Calculated properties

Crystal; Space group; System; Theory; Remark; Result
Al3Zr; I4/mmm; Zr on Al's site paired with interstitial Al, lowest such form found, D023 structure; r²SCAN; -; relaxation volume (128-site supercell) 29.1 Å³
an interstitial N2 molecule in amorphous In-Zn oxide (In:Zn = 1:2); -; charge 0, as an N2 molecule, with N bonded to Zn at 2.07 Å, and N bonded to In at 2.62 Å; r²SCAN; a learned potential made the glass; "N-N bond length 1.095 Å; highest harmonic wavenumber of the defect's atoms, with the host held 2365 cm-1; mean Bader charge of that N -0.06 e"
MgSiO₃ with an amorphous structure; -; reaction Mg-O + HF → Mg-F + H-O of one molecule with one Mg-O bond, at one 3.05 Å bond picked as typical, with the attacked Mg bonded to 5 O, and the leaving O to 2 Si at angles of 77° and 149° to the bond; r²SCAN on r²SCAN+rVV10 geometries; "barely checked against measurements; a learned potential made the glass; other bonds change too; probably about 0.2 eV too low, to judge by coupled cluster on molecules; the search is unsure in glasses with a metal; the attacked bond doesn't fully break; counted from a lower form of the glass"; transition-state energy (relative to the free gas and the empty glass) 0.59 eV
thermal ALD of Al3Ta on Al-terminated Al3Ta(110) from TaCp(CO)4, then Al(CH3CH(CH2)CH3)3; -; doses: 10 Pa for 2 s then 100 Pa for 10 s, with 5 s purges; a mean-field microkinetic model on optB88-vdW//rev-vdW-DF2 (worse than guessing on published processes); "this model missed its lab check; the model has no sink for the precursor's carbon, so any that stays limits growth; saturation is unsure, as dense layers rebuild the surface; the cycles deposit an excess of the co-reactant's metal, with solid C favoured; the co-reactant alone keeps depositing its own metal"; "net Al growth per cycle (200 °C) 87 atoms/nm²; net Ta growth per cycle (200 °C) 0.00 atoms/nm²"
clean W(110); -; "reaction Ru(EtCp)2 → C14H17Ru* + H* (by C-H scission; Ru(EtCp)2 = bis(ethylcyclopentadienyl)ruthenium) at a full inhibitor layer of bis(dimethylamino)dimethylsilane (bound by SiMe2(NMe2)2 → SiC4H12N* + C2H6N*; 1.3 per nm²), less one molecule per cell,, lateral cell area: 1.48 nm²"; r²SCAN+rVV10; -; "reacting C-H distance at the transition state 1.52 Å; reacting H-W distance at the transition state 1.83 Å; reacting C-W distance at the transition state 2.09 Å"
aqueous reaction between the HF₂⁻ anion and SiH(SiH₃)₂-H (a cluster analogue of silicon) that breaks the Si–H bond; -; plus 2 explicit H2O, etchant conc. 1 M, proceeding associatively; r²SCAN-D4/SMD//B3LYP-D4; this method missed its lab check; "Gibbs energy barrier at 25 °C (largest rise from the reactants or any minimum reached first) 72.5 kJ/mol; log10 of the Eyring rate per bond in s⁻¹ (25 °C, 1 mol/L of etchant) 0.1"
an isolated pair of neutral Zn and Ga atoms; -; lowest electronic state found, relative to the separate atoms; scalar-relativistic PBE0; not checked against measurements; "interaction energy (0.6 Å apart) 807.7 eV; interaction energy (0.7 Å apart) 469.0 eV; interaction energy (0.8 Å apart) 281.8 eV; interaction energy (0.9 Å apart) 171.5 eV; interaction energy (1 Å apart) 102.0 eV; interaction energy (1.1 Å apart) 62.45 eV"
aqueous cleavage of the Si-N bond of Si(SiH3)(NH2)2-NHSiH3 (a cluster model of silicon-rich nitride) by water (helped by H3PO4); -; 3 additional explicit water molecules, 1 M etchant, associative pathway, not the lowest path found; r²SCAN-D4/SMD//B3LYP-D4; "this method missed its lab check; ωB97M-V's Si-N barriers are far below those from measured etch rates"; Gibbs energy barrier at 25 °C (largest rise from the reactants or any minimum reached first) 61.5 kJ/mol
substitutional V on the W site next to a vacancy of Se in a freestanding 2H-WSe₂ monolayer; -; -; r²SCAN+rVV10; not checked against measurements; binding energy (positive if they attract) (between neutral defects) 0.03 eV
gaseous Ta(NtBu)(NH2)3; -; name: triamido(tert-butylimido)tantalum; ωB97M-V//ωB97X-D3(BJ); -; change in the cation's energy on relaxing from the neutral's geometry -0.76 eV
a-InGaZnO (In:Ga:Zn = 2:1:1); -; O atom (bonded to 2 In and 1 Ga at 1.87 to 2.10 Å), quenched sample no. 3, free of defects; r²SCAN; "such values missed their lab check; a learned potential made the glass"; "quadrupole coupling C_Q of ¹⁷O 4.13 MHz; field-gradient asymmetry η 0.03"
β-Si₃N₄(0001) with 6.0 NH₂/nm² and 6.0 NH/nm²; -; "band of the antisymmetric N-H stretch of NH2 bonded to Si (one mode per cell) at the reacting site before the step N-MoF5* + N2H4 → N-MoF4(NHNH2)* + HF (earlier: MoF6 binds at N-H and loses F as HF; one surface proton had also moved), lateral cell size 1.5 nm²"; GGA-PBEsol; "not checked against measurements; rough, from few k-points"; infrared intensity (per cell, summed over both in-plane directions) 64 km/mol
initially bare amorphous Al₂O₃ surface after substitution of 2 Cl for each of 2.7 O atoms per nm²; -; reaction O(surface) + 2 HCl(g) → 2 Cl(surface) + H2O(g), lateral cell area of 1.11 nm²; r²SCAN+rVV10; "not checked against measurements; a rebuilt layer, which a real surface needn't reach; one patch of a glass that a learned potential made"; "mean reaction energy (from zero up to this coverage) -1.55 eV; mean reaction energy (from 0.9 per nm² up to this coverage) -1.21 eV"
Ir(cyclo[CCH2CH2CHCHCH2CH2CH])(MeCp) adsorbed on Ir(211); -; -; rev-vdW-DF2; "this method missed its lab check; some starts fell apart, so it may be short-lived"; formation energy (against Ir(s), CH4(g) and H2(g)) 9.74 eV
the reaction cyclo[CH(SiCl3)CHCHCHCH]* → (Cp)* + SiCl3* on Si-terminated CoSi2(111); -; -; rev-vdW-DF2; not checked against measurements; reaction energy (each species adsorbed separately) -0.75 eV
cubic SrTiO₃; -; cobalt incorporated on the titanium sublattice (CoTi); DD-RSH-CAM; "less sure for a partly filled d or f shell; a charge may not be stable; the carriers may be the host's own; this method missed its lab check"; "transition level above valence band (+3/+2) 0.78 eV; transition level below conduction band (+3/+2) 3.48 eV"
bare Cu(111); -; ordered monolayer of the phosphonic acid C11H26NO3P (R-PO(OH)2 → RPO3H* + ½ H2, R = 11-aminoundecyl), 5.21 molecules per nm², 2 per cell; r²SCAN+rVV10 on rev-vdW-DF2 geometries; not checked against measurements; "reaction energy per molecule (from the uncoated surface and the gas, negative if favourable) -2.59 eV; work function of the uncoated surface 4.95 eV"
gas-phase dissociation GeMe3(OSiMe3) → GeMe2(OSiMe3) + CH3; -; -; PBE0-D3(BJ)//ωB97X-D3(BJ); not checked against measurements; bond dissociation energy at 0 K 3.34 eV
amorphous HfO2 with 6.7 OH per nm²; -; "reaction O-H* + Hf(MeCp)2Me(OMe) → O-Hf(MeCp)2Me* + MeOH (Hf(MeCp)2Me(OMe) = methoxo(methyl)bis(methylcyclopentadienyl)hafnium) at a full inhibitor layer of aniline (bound by aniline + OH* → C6H6N* + H2O; 4.2 per nm²), less one molecule per cell,, 1.19 nm² cell"; HSE06-D3(BJ)//r²SCAN+rVV10; "not checked against measurements; a surface atom is drawn up, over an unknown barrier; an unconfirmed saddle; one patch of a glass that a learned potential made"; "transition-state energy (relative to the separated reactants) 1.29 eV; activation barrier (from the adsorbed state) 2.29 eV; shift of the transition-state energy by the inhibitor (inhibited less uninhibited surface, each at its best site) 2.14 eV"
Si(110) covered by nitrided SiO₂; -; Si dangling bond (backed by three Si, a centre of the Pb family) near the interface, 0.8 angstroms inside the silicon from interface 1; HSE; one site in one model; "net spin moment (charge state 0) 1 μB; length of the Si atom's shortest bond, to Si (charge state 0) 2.321 Å; intrinsic atomic orbital (IAO) charge of the Si atom (charge state 0) -0.10 e; largest Hirshfeld spin of one atom, on Si (charge state 0) 0.57 μB"
NiAl; Pm-3m; free-standing 0.46 nm diameter [100] nanowire, 4 atoms per repeat, as Al2Ni2; r²SCAN; "the relaxation wasn't fully converged; magnetic here, unlike the bulk, perhaps spuriously; its moments gain little, and may vanish with more k-points"; "largest atomic magnetic moment 0.14 μB; lowest atomic magnetic moment (negative if opposed to the largest) 0.01 μB; net sum of the atomic magnetic moments (per 4-atom cell) 0.30 μB"
clean Cu₂O(111) surface; -; ordered monolayer of the alcohol C8H18O (R-OH → RO* + H*, R = octyl, H* on a surface anion); optB88-vdW on rev-vdW-DF2 geometries; "not checked against measurements; a non-stoichiometric surface may be more stable; a small difference, which magnifies errors; at one density or more, not every molecule is bonded to the surface; at one density or more, protons moved, so the layer isn't quite the equation's product; at one density or more, includes a rearrangement of the surface"; reaction energy per added molecule (on going from 3.23 to 4.84 per nm², negative if favourable) -1.8 eV
otherwise clean Si(001)-(2×1) with one subsurface Ga atom directly below the reaction site; -; reaction H* + H* → H2(g) (recombinative desorption) at neighbouring atoms of two dimers in one row (Si-H and Si-H), 2.36 nm² slab cell; RPBE//r²SCAN+rVV10; "not checked against measurements; a bare dimer is flat rather than buckled in some state; includes a rearrangement after desorption; other bonds change too"; desorption energy of the gaseous product -0.46 eV
gas-phase reaction B(vinyl)3 → B(vinyl)2 + vinyl; -; -; a collision-limit estimate on PBE0-D3(BJ); not checked against measurements; "log10 of an upper bound on the high-pressure rate constant in s⁻¹ (200 °C) -27.1; log10 of an upper bound on the high-pressure rate constant in s⁻¹ (300 °C) -18.8; log10 of an upper bound on the high-pressure rate constant in s⁻¹ (400 °C) -13.0"
amorphous InGaZnO4; -; "O vacancy (charge +1; the missing O was bonded to 2 Ga and 1 Zn; nearest metals Ga at 1.8 Å, Ga at 1.8 Å, Zn at 2.4 Å, Ga at 3.9 Å and In at 3.9 Å)"; HSE; "not checked against measurements; a learned potential made the glass"; energy relative to the mean of the two neighbouring charge states (positive if this form is never stable) 1.50 eV
aqueous ligand substitution [Sb(OH)₆]⁻ + HF → [SbF(OH)₅]⁻ + H₂O; -; -; r²SCAN-D4/SMD//B3LYP-D4 with no outer waters; not checked against measurements, and ωB97M-V/SMD's mean absolute error on binding constants is 8.1 log units; log10 of the equilibrium constant at 25 °C 8.8
MoF₆ on the Si-terminated (110) surface of Mo₅Si₃; -; -; optB88-vdW//rev-vdW-DF2; the same calculation in rev-vdW-DF2 missed its lab check on binding energies; "harmonic free energy of adsorption at 10 Pa (200 °C) -0.60 eV; harmonic free energy of adsorption at 10 Pa (300 °C) -0.38 eV; harmonic free energy of adsorption at 10 Pa (400 °C) -0.15 eV"
a-InGaZnO (In:Ga:Zn = 1:2:1); -; "O atom (neighbours Ga at 1.84 Å (which has 3 O), Zn at 1.96 Å (4 O), In at 2.23 Å (6 O); 3.27 Å from the defect) at an O vacancy (charge +1; the missing O was bonded to 2 In and 1 Ga; nearest metals Ga at 1.9 Å, In at 2.2 Å, In at 2.3 Å, Zn at 2.9 Å and In at 3.7 Å)"; r²SCAN; "a learned potential made the glass; this form is never the stable one in HSE06"; "net s spin on the atom (in its PAW sphere) 0.004 electrons; net p spin on the atom (in its PAW sphere) 0.040 electrons"
(Sc + W)-doped rutile TiO₂ (8-f.u. cell, Ti sites substituted with 2 Sc and 1 W); -; lowest-energy ordering found, stress-free Imm2 structure, ideal rutile setting with a ≤ b, clamped single-domain response at 0 K; LDA; "the same calculation in r2SCAN+rVV10 missed its lab check; the cell is polar, so this may be a frozen ferroelectric's response; undoped rutile TiO2 comes out much too soft"; "lowest principal static permittivity 34.8; middle principal static permittivity 87.3; highest principal static permittivity 103"
Si(100)-(2×1):H with one H on each dimer atom; -; "etch step H2O2(g) → H2O (near the surface, with no covalent bond to it) + O (on the site's own Si and its neighbour Si), with the surface's Si-Si (the named bond) parted (the first reaction of H2O2 near the Si-Si dimer bond of (*O)(*Si)(*SiH)SiH; O inserted in one of its back bonds), lateral cell area of 1.18 nm²"; transition-state theory on HSE06-D3(BJ)//r²SCAN+rVV10; "r2SCAN+rVV10 missed its lab check on barriers; another bond may react more easily"; "log10 of the rate of crossing the barrier in s⁻¹ (from the gas at 1 Torr, per free site, 25 °C) -8.3; log10 of the rate of crossing the barrier in s⁻¹ (from the gas at 1 Torr, per free site, 250 °C) -3.7; log10 of the rate of crossing the barrier in s⁻¹ (from the gas at 1 Torr, per free site, 600 °C) -1.1; log10 of the rate constant of crossing the barrier in s⁻¹ (from the adsorbed state, 25 °C) -2.2; log10 of the rate constant of crossing the barrier in s⁻¹ (from the adsorbed state, 250 °C) 4.0; log10 of the rate constant of crossing the barrier in s⁻¹ (from the adsorbed state, 600 °C) 7.3"
isolated Ag atom on suspended defect-free single-layer 2H-MoS₂, strained 2% biaxially in tension; -; adatom binding site, substrate supercell of 81 atoms; HSE06+rVV10 on r²SCAN+rVV10 geometries; the spin state depends on the k-mesh; "highest filled level relative to the vacuum (on the atom's side) -4.53 eV; lowest empty level relative to the vacuum (on the atom's side) -4.21 eV"
Sb in place of one Al atom 4.0 Å below the Al-terminated Al3Ti(110) surface; -; -; rev-vdW-DF2; this method missed its lab check on pure metals; substitution energy (Sb taken from gaseous SbH3 minus 3/2 H2, Al returned to solid Al) -0.94 eV